Computed values

sodium aluminate in Pna21, (010) surface, 10.6 Å film by SCAN → electron affinity 2.4 eV
YAlN2 in R-3m, Hg substituting for Y, 1 in 7 by SCAN (remark: doubtful: it includes the strain energy of another functional's geometry) → substitutional energy 6.5 eV